{"formula": "Sc-Cu-Zn compound Sc6Cu5Zn", "sg": "No. 65", "case": "W incorporated on the Sc sublattice (next to 7 Cu, 6 Sc and 1 Zn), 1 in 18", "xc": "hybrid DFT (HSE06)", "substitution energy E_sub [eV]": 2.72}
{"formula": "Ni-Cu compound Ni7Cu5", "sg": "No. 25", "case": "Pt incorporated on the Ni sublattice (site 3 of 5), 1 in 21", "xc": "r2SCAN+rVV10", "DOS within ~0.4 eV of EF [states/eV per atom]": 0.870, "spin polarization near the Fermi level [%]": -61.26, "total spin moment per cell [μB]": 12.02, "maximum site-projected spin moment [μB]": 0.706}
{"formula": "Rh-Pd compound Rh8Pd", "sg": "No. 139", "case": "neutral Pd-on-Rh antisite defect (next to 2 Pd and 10 Rh), 27-atom cell", "xc": "DFT (r2SCAN)", "mean outward relaxation of the nearest neighbours around the defect [Å]": 0.019, "displacement d_max of the most displaced host atom [Å]": 0.028}
{"formula": "Nb4Ru", "sg": "C2/m", "xc": "DFT-PBEsol", "lowest optical phonon frequency at Γ (imaginary shown as negative) [cm⁻¹]": 135.7}
{"formula": "Ba3GeO", "sg": "Pnma", "case": "(001) surface, 14.9 Å film", "xc": "r2SCAN+D3(BJ)", "electron affinity (EA) [eV]": 1.41}
{"formula": "Y-Sc compound Y3Sc2", "case": "slab cut parallel to the (001) plane, about 8 Å thick ({11-21} on the underlying hexagonal axes)", "xc": "HSE12s", "work function Φ [eV]": 3.20}
{"formula": "Sr-Mg-Ag compound SrMg3Ag2", "sg": "No. 191", "xc": "r2SCAN+rVV10", "DOS within ~0.4 eV of EF [states/eV per atom]": 0.487}
{"formula": "Ru-Rh compound RuRh4", "sg": "No. 12", "xc": "HISS", "DOS within ~0.4 eV of EF [states/eV per atom]": 0.809}
{"formula": "MnSi2", "case": "(001) film, about 15 Å thick, with Au for the outermost Si", "xc": "DFT-PBEsol", "DOS within ~0.2 eV of EF [states/eV per atom]": 0.549, "spin polarization near the Fermi level [%]": 5.15, "maximum site-projected spin moment [μB]": 1.830}
{"formula": "α-cristobalite germanium dioxide", "case": "(100) face, 5.0 Å film", "xc": "DFT-PBEsol", "ionization potential [eV]": 8.42}
{"formula": "lithium magnesium manganese fluoride (Li2MgMnF6)", "sg": "No. 146", "case": "neutral Mn-on-Mg antisite defect, 40-atom cell", "xc": "DFT (r2SCAN)", "mean outward relaxation of the nearest neighbours around the defect [Å]": 0.098, "displacement d_max of the most displaced host atom [Å]": 0.138}
{"formula": "TiNiCuAl", "sg": "F-43m", "case": "(110) surface, 8.3 Å film", "xc": "DFT-PBEsol", "DOS within ~0.2 eV of EF [states/eV per atom]": 0.707}
{"formula": "Hf-Zr-Rh compound Hf2Zr3Rh3", "sg": "No. 71", "case": "(100) face, 8.5 Å film", "xc": "DFT-PBEsol", "DOS within ~0.2 eV of EF [states/eV per atom]": 0.875}
{"formula": "Ag-Al compound AgAl", "sg": "No. 227", "xc": "DFT (LDA)", "DOS within ~0.2 eV of EF [states/eV per atom]": 0.290}
{"formula": "U2AsN2", "sg": "P-3m1", "case": "(11-20) surface, 3.8 Å film", "xc": "DFT-PBEsol", "avg. NN distance rNN [Å]": 2.239, "vertical distance between the film's topmost and bottommost nuclei [Å]": 2.066, "minimum distance between any two atoms [Å]": 2.093}
{"formula": "BeZn3SeTe3", "sg": "No. 8", "case": "(010) face, 6.2 Å film", "xc": "HISS", "ionization potential [eV]": 6.26}